r²SCAN predicts that a-HfO<sub>2</sub>/a-Al<sub>2</sub>O<sub>3</sub> interface with a nearby oxygen vacancy (0.5 Å from interface 2 in a-HfO<sub>2</sub>, coordinated by 1 Al and 3 Hf) (remark: one site in one model; a metastable level in HSE06; the same calculation in HSE06 missed its lab check) has an ε(+1/0) − E<sub>VBM</sub>, a-HfO<sub>2</sub> of 2.73 eV and an ε(0/-1) − E<sub>VBM</sub>, a-HfO<sub>2</sub> of 3.91 eV.
HISS predicts that oxygen-vacancy–hydrogen complex near the interface of an amorphous HfO<sub>2</sub> film on amorphous SiO<sub>2</sub> (1.2 Å deep in a-HfO<sub>2</sub>, measured from interface 1) (remark: one site in one model; a metastable level in HSE06; the passivant doesn't stay bonded at the defect; includes a wider rearrangement of the stack; the same calculation in HSE06 missed its lab check) has an ε(+3/+2) − E<sub>VBM</sub>, a-HfO<sub>2</sub> of 5.08 eV.